Crystal	Space group	Case	Theory	WF [eV]
trigonal Ag3Co4Ir(11-20)	P3m1, no. 156	thickness t = 6.7 Å	r2SCAN meta-GGA	4.3
CaIr2B2	-	(010) film, about 9 Å thick	HSE06 hybrid DFT	4.5
Ni7Pd5	-	(100) slab, film thickness ca. 12 Å, Miller–Bravais indices {10-12} in the underlying hexagonal lattice	r2SCAN meta-GGA	4.8
rhombohedral Fe2Sb3(10-11)	R-3c, no. 167	thickness t = 7.8 Å	AM05	4.3
rhombohedral LaSe5Y4(11-20)	R-3m, no. 166	thickness t = 6.1 Å	r2SCAN+D3(BJ)	2.6
tetragonal Mn2Ta3W(101)	P4/mmm, no. 123	thickness t = 11.7 Å	r2SCAN+rVV10	4.1
cubic Al2OZr3(001)	P4_132, no. 213	thickness t = 3.7 Å	r2SCAN meta-GGA	3.4
monoclinic Br2Cs2I4Nb(001)	C2/m, no. 12	thickness t = 13.1 Å	DFT (PBEsol)	4.2